According to r²SCAN, MgVO3(110) surface (Cmcm) has an E_surf of 1.0 J/m^2.
At the r²SCAN+rVV10 level, ordered InSb0.5P0.5(211) surface (I-42d) shows an E_surf of 0.7 J/m^2.